PET-OMat-S (machine-learned potential) run on Cd₂HgZn₂S₅ [No. 8], Se-for-S substitution (Se_S) (site 2 of 5), 1/15 substitution finished: substitution energy = 0.0 eV
PBEsol run on Ir₄ZnAlB₄ [No. 12], neutral B vacancy defect (Vac_B) (site 1 of 2), 30-site supercell, all Δμ = 0 relative to the elemental phases finished: ΔEf = 1.4 eV
HSE06 run on WMoSTe₃ [No. 156], Cl-for-S substitution (Cl_S), 1 in every 4, with +2.4% equibiaxial strain parallel to (0001) in the ordered crystal's frame finished: maximum site-projected spin moment = 1.032 Bohr magnetons
GFN1-xTB (tight binding) run on Ag4Br3Cl [Pm-3m] finished: incompressibility = 55 GPa
PBE run on ScInGaN3 [P3m1] finished: a-axis lattice constant = 3.428 Å, length of lattice vector c = 8.355 Å
PBE run on AgBiS₂ (112̄0) [No. 166], 4.0 Å thick finished: ionization energy = 4.8 eV
PBEsol run on bcc Fe [No. 229] finished: DOS near EF (about ±0.4 eV) = 0.941 states/eV per atom, spin polarization near the Fermi level = 34.76 %, G_VRH = 102.5 GPa, aggregate Young's modulus Y (VRH) = 266.4 GPa, C11 = 321.7 GPa, maximum site-projected spin moment = 2.092 Bohr magnetons [experiment: shear modulus = 82 GPa (α, 293 K), Young's modulus = 197 GPa (298 K), C11 = 237 GPa (bcc, 250 K), ordered moment = 2.2 μB (bcc, for Fe, 0 K, neutron diffraction)]
LDA run on Mg4P2Se [P4/mmm] finished: DOS near EF (about ±0.4 eV) = 0.392 states/eV per atom